| Compound | Space group | System | Functional | Remark | Result |
|---|---|---|---|---|---|
| cubic CaSiO3 perovskite | Pm-3m | Co substituting for Ca, 12.5% Co | HSE06 hybrid DFT | doubtful: the cell's symmetry or starting geometry may have kept it from a lower structure | cell length a 3.559 Å; average of the 12 shortest interatomic distances from the doping site 2.497 Å; volume change per atom -0.727 % |
| Sn2HfSe6 | - | Ta_Hf in a sheet, substitution level 1/4 | r2SCAN meta-GGA | - | cell length a 6.636 Å; out-of-plane distance between the outermost atoms 3.312 Å; average of the 6 shortest interatomic distances from the doping site 2.617 Å; per-atom area change ΔA/A0 0.054 % |